Calculated properties

When a (100) slab of Mn2AlSi (space group I4/mmm) is calculated with r²SCAN, the vacuum work function is 4.49 eV.
We ran r²SCAN on MnCo5Ga2 (space group P4/mmm) and found that its largest atomic magnetic moment is 3.26 Bohr magnetons, its saturation magnetization is 1.29 T, its spin polarization ratio at the Fermi energy (absolute value) is 4 % and its energy advantage of parallel spin alignment over the best alternative arrangement is 103 meV per magnetic atom.
We ran PBEsol+DMFT at 600 K with U = 4.1 eV, paramagnetic on MgMo2O4 (space group Fd-3m) (u: 4.1, double counting: following, bands: pbesol, kelvin: 600) and found that its gap in the paramagnetic DMFT spectral function is 0.7 eV, its largest long-lived local moment along one axis in paramagnetic DMFT is 2.55 Bohr magnetons and its largest instantaneous local magnetic moment along one axis from DMFT is 2.77 Bohr magnetons.
We ran r²SCAN on V4SiSe4S4 (space group F-43m) (remark: not an altermagnet) and found that its current spin polarization P (maximized over direction) is 0.00 %, its maximum altermagnetic spin splitting is 0.00 eV and its average altermagnetic spin splitting is 0.000 eV.
We ran r²SCAN on MgZr(BO3)2 (space group R-3) and found that its shear modulus is 82 GPa and its modulus of elasticity in tension is 209 GPa.
When Ba3Ir2O9 (space group R-3c) is calculated with HSE06, the calculated direct gap Eg^dir is 2.35 eV.
We ran rev-vdW-DF2 on KCl5 (space group Cm) and found that its ρ_calc is 2.01 g/cm3.
We ran r²SCAN+rVV10 on Rb2Ge2Se5 (space group C2/c) and found that its shear modulus is 6 GPa and its modulus of elasticity in tension is 16 GPa.
When β-MnNi is calculated with r²SCAN, the bulk modulus B0 is 151 GPa.
When the (101) surface of chalcopyrite CuAlS2 (space group I-42d) is calculated with r²SCAN, the γ_surf is 0.63 J/m^2.
When KLiF2 (space group C2/c) is calculated with r²SCAN, the bulk modulus B0 is 36 GPa.
We ran r²SCAN on SrCaSi (space group Pnma) and found that its shear modulus is 25 GPa and its modulus of elasticity in tension is 61 GPa.